a free-standing (111) film of 5 cation layers cut from cubic P-43m HfO2, at -4.5% biaxial strain, bare, held to its symmetry
functional: one-shot HSE06 on r²SCAN+rVV10 orbitals and geometries
remark: not checked against measurements
E_bulk(parent crystal, same strain) − E_bulk(monoclinic P21/c, unstrained): 285.3 meV per cation